Computed values

[r2SCAN+rVV10] Cu2O(100) surface bearing 5.6 bridging OH groups per nm², representing the native oxide of copper, reaction O-H* + MoOF4 → O-MoF4(OH)*, 1.43 nm² cell: dTS(H–O) of the bond formed in the reaction = 1.10 Å, dTS(Mo–O) of the bond formed in the reaction = 2.21 Å, O–H separation at the saddle point for the bond that breaks = 1.38 Å, lower bound for the imaginary normal-mode frequency of the first-order saddle point = 861 cm⁻¹
[ωB97X-D3(BJ)] gaseous SiClBr2⁻, singlet, anion of: dibromochlorosilyl radical: Hirshfeld charge q(Si) = -0.04 e, Hirshfeld charge q(Cl) = -0.30 e, per-atom Br Hirshfeld charge = -0.33 e
[rev-vdW-DF2//r2SCAN+rVV10] bare wurtzite ZnO(10-10), reaction Zn* + 2 H(Me2amd)(g) → Zn vacancy holding 2 H + Zn(Me2amd)2(g) (Me2amd = N,N'-dimethylacetamidinate) at a top Zn atom (originally bonded to 3 O), 1.34 nm² cell (remark: r2SCAN+rVV10 missed its lab check on which materials etch): ΔE_rxn per atom removed (overall reaction) = 0.04 eV
[DFT-PBEsol] asymmetric 54.0° grain boundary (-2 -11 8)/(-4 -1 2) (Σ63) in fcc Ir (remark: not checked against measurements; a lower structure may exist): specific grain boundary energy = 2.16 J m-2
[RPBE//r2SCAN+rVV10] fluorinated beta-Ga2O3(010), 11.6 F/nm², reaction Ga(OCH3)* + F* + Si(CH3)3(OCH3)(g) → Ga(OCH3)2* + SiF(CH3)3(g) at a top Ga atom (originally bonded to 3 F and 2 O), 1.37 nm² cell (remark: not checked against measurements; the surface is metastable, as it has a lower form): ΔE_rxn for the ligand-uptake step = -0.36 eV
[scalar-relativistic r2SCAN] an isolated pair of neutral Te and La atoms, lowest electronic state found, positive if the La end is positive: permanent dipole moment (PDM) at R = 2.4 Å = 5.12 D
[r2SCAN on r2SCAN+rVV10 geometries] silicon-rich a-SiN:H ([H] = 13 at.%, cell composition Si52N56H16), one H2O molecule (remark: not checked against measurements; the glass is a bond-switching model; for the intact gas, which may also react with the glass; may be too low, as a cell with no path isn't counted): barrier to permeation (highest point of the easiest path through the glass, relative to the free gas, median from one cell) = 4.43 eV, barrier to diffusion (highest point of the easiest path through the glass, relative to the lowest site, median from one cell) = 4.82 eV
[DD-RSH-CAM] ScAl7N8 in Cm, Be incorporated on the Sc sublattice, an ordered alloy (remark: a lower state may be missing; the carriers may be the host's own; a charge may not be stable; a further charge may be stable; this method missed its lab check): highest stable charge state = 1 e